## Sc2HfPd [P4/mmm], on the lattice of Sc2HfCu
PBEsol+DMFT results
largest screened d-shell local moment in the paramagnetic phase: 0.016 μB
largest instantaneous d-shell magnetic moment: 0.743 μB
mass enhancement factor: 1.003

## CaPdNiP₂ [I-4m2], uniaxial strain ∥ [001]: +3.6%, transverse dimensions constant
PBEsol+DMFT results
largest screened d-shell local moment in the paramagnetic phase: 0.126 μB
largest instantaneous d-shell magnetic moment: 0.982 μB
mass enhancement factor: 1.292